Computed values

We ran r2SCAN+rVV10 on HgTeO<sub>3</sub> in Aem2, #39 and found that its static permittivity is 47.3.
We ran r2SCAN+rVV10 on Bi<sub>2</sub>GeTe<sub>4</sub> in R-3m, #166 and found that its static permittivity is 420.5.
We ran r2SCAN+rVV10 on CdCl2-type CdBr<sub>2</sub> in R-3m, #166 and found that its static permittivity is 7.4. Experiment gives it a static permittivity of 8.6 (C19, low frequency).
When Na7P5O16 in P1 is calculated with r2SCAN+rVV10, the static permittivity is 5.7.
When RbPt<sub>2</sub>Se<sub>3</sub> in R-3m, #166 is calculated with r2SCAN+rVV10, the static permittivity is 10.5.
We ran r2SCAN+rVV10 on MgIn<sub>2</sub>Se<sub>4</sub> in P-1, #2 and found that its static permittivity is 9.8.
We ran r2SCAN+rVV10 on BeSiF6 in R-3 and found that its static permittivity is 11.0.
We ran r2SCAN+rVV10 on Na<sub>3</sub>PO<sub>4</sub> in Pnma, #62 and found that its static permittivity is 4.6.